DFT results

r2SCAN meta-GGA gives orthorhombic Sc4CO (Imma) a mean Bader basin volume (Sc) of 13.9 Å³, a mean Bader basin volume (C) of 18.6 Å³ and a mean Bader basin volume (O) of 13.1 Å³.
r2SCAN meta-GGA gives η-Nb3Fe3N (Fd-3m) a states at the Fermi level per eV per atom of its element (Nb 4d) of 0.63, a states at the Fermi level per eV per atom of its element (Fe 3d) of 0.20 and a states at the Fermi level per eV per atom of its element (N 2p) of 0.060.
r2SCAN shifted to the HSE06 gap gives BaCa2ZnF8 (P-1) a refractive index at long wavelengths of 1.48, an electronic permittivity of 2.19, a refractive index at 589 nm of 1.49, a birefringence at long wavelengths of 0.014, a birefringence at 589 nm of 0.014 and a Abbe number of 95.
r2SCAN+rVV10 gives SnSbSe3 (R3m) a resistivity times mean free path along worst axis of 23.8 ×10⁻¹⁶ Ω m².
r2SCAN meta-GGA predicts that the 121Sb Mössbauer spectrum of orthorhombic ZrSbSe (Immm) has an isomer shift against InSb (Sb) of 0.02 mm/s, a quadrupole coupling (Sb) of -10.96 mm/s, a field gradient Vzz (Sb) of 25.0 ×10²¹ V/m² and a field gradient's asymmetry (Sb) of 0.57.
r2SCAN+rVV10 predicts that monoclinic Hf2TaTe6 (C2/m) has a plasma frequency of 2.95 eV, a rms Fermi velocity of 4.98 ×10⁵ m/s, a resistivity times mean free path of 29.5 ×10⁻¹⁶ Ω m², a lowest plasma frequency of 0.89 eV, a highest plasma frequency of 3.66 eV and a resistivity times mean free path along best axis of 19.3 ×10⁻¹⁶ Ω m².
r2SCAN meta-GGA gives tetragonal CaY2GaO (P4/mmm) (remark: metallic, and in good metals electrons carry most of the heat) a bulk over shear modulus of 1.39, a longitudinal sound speed of 5.69 km/s, a transverse sound speed of 3.45 km/s, a mean sound speed of 3.81 km/s, a Debye temperature of 413 K and a minimum lattice thermal conductivity of 0.93 W/(m K).
r2SCAN+U predicts that KCuCl2F (I4/mcm) has a Neel temperature of 135 K, a mean field temperature of 319 K, a Curie Weiss temperature of -291 K, a magnon bandwidth of 172 meV, a fastest magnon speed of 88 km/s and a slowest magnon speed of 31 km/s.
r2SCAN+rVV10 predicts that Cs3Ce2PuSe6 (C2/m) has a site moments (Ce) of 1.02 μB and a site moments (Pu) of 4.83 μB.
r2SCAN+rVV10 predicts that tetragonal KAuI2Br (I4/mmm) has an energy above hull of 54 meV/atom, a cohesive energy of 2.59 eV/atom, a density of 5.16 g/cm³ and a formation energy with spin-orbit coupling of -0.751 eV/atom.
r2SCAN meta-GGA predicts that orthorhombic Pt2CuGe (Cmcm) has an electrons per atom (filled shells, Ge 4p) of 2.7 and a band centre from the Fermi level (filled shells, Ge 4p) of -4.69 eV.
r2SCAN meta-GGA predicts that rhombohedral BaNi2Rh (R-3m) has an interband ε2 (0.5 eV) of 37, an interband ε2 (0.75 eV) of 41, an interband ε2 (1 eV) of 63, an interband ε2 (1.25 eV) of 32, an interband ε2 (1.5 eV) of 21 and an interband ε2 (2 eV) of 14.
r2SCAN meta-GGA predicts that Ba2ZnReO6 (Fm-3m) has a quadrupole coupling size (Zn) of 0.659 MHz, a highest NQR line (Zn) of 0.198 MHz, a field gradient Vzz (O) of 4.83 ×10²¹ V/m², a field gradient's asymmetry (O) of 0.48, a quadrupole coupling size (O) of 2.99 MHz and a highest NQR line (O) of 0.861 MHz.
r2SCAN+rVV10 gives Cd2Cl3F (C2/m) a hole density of states mass of 11 m_e, an effective density of valence states at 300 K of 9.3e+20 per cm³ and a distance to the next valence band of 0.00 eV.
r2SCAN meta-GGA gives orthorhombic KIn(SeO3)2 (Pnma) a nearest neighbours (Se–O) of 1.69 Å, a nearest neighbours (In–O) of 2.13 Å and a nearest neighbours (K–O) of 2.76 Å.
r2SCAN+rVV10 gives triclinic C24H34O14 (P-1) a mean electron effective mass of 3.40 m_e.
r2SCAN meta-GGA gives monoclinic BaPt2SbAs (P21/m) an electrons per atom (filled shells, Sb 5p) of 3.7, a band centre from the Fermi level (filled shells, Sb 5p) of -3.66 eV, an electrons per atom (filled shells, As 4s) of 1.8, a band centre from the Fermi level (filled shells, As 4s) of -11.27 eV, an electrons per atom (filled shells, As 4p) of 3.7 and a band centre from the Fermi level (filled shells, As 4p) of -3.78 eV.
r2SCAN meta-GGA predicts that tetragonal LaIr2Al2 (P4/nmm) has a formation energy of -0.97 eV/atom.
r2SCAN meta-GGA gives orthorhombic Ni5GeP2 (Immm) a field gradient Vzz (Ge) of 4.57 ×10²¹ V/m², a field gradient's asymmetry (Ge) of 0.48, a quadrupole coupling size (Ge) of 21.7 MHz, a highest NQR line (Ge) of 3.55 MHz, a field gradient Vzz (P) of -3.88 ×10²¹ V/m² and a field gradient's asymmetry (P) of 0.29.
r2SCAN meta-GGA gives Ti7WN8 (Fm-3m) a reflectance (450 nm) of 52 %, a reflectance (550 nm) of 80 %, a reflectance (633 nm) of 88 % and a reflectance (650 nm) of 89 %.
r2SCAN meta-GGA gives monoclinic Y3Rh7Si4 (C2/m) an absorption of a small sphere in water (400 to 700 nm) of 15 μm²/μm³ and an absorption of a small sphere in water (700 to 1350 nm) of 4.6 μm²/μm³.
r2SCAN+rVV10 shifted to the HSE06 gap gives cubic Cs2GaNpCl6 (Fm-3m) a refractive index at long wavelengths of 1.75, an electronic permittivity of 3.05, a refractive index at 589 nm of 1.78, a Abbe number of 27, an onset of direct absorption at 1 per μm of 3.63 eV and a computed onset above band gap of 0.20 eV.
r2SCAN meta-GGA gives orthorhombic Sc2ZrAl3 (Imma) a magnetisation of 0.083 T and a spin polarisation at Fermi level of 28 %.
r2SCAN meta-GGA predicts that tetragonal AcAg2Ge2 (I4/mmm) has an absorption of a small sphere in water (400 to 700 nm) of 15 μm²/μm³ and an absorption of a small sphere in water (700 to 1350 nm) of 7.9 μm²/μm³.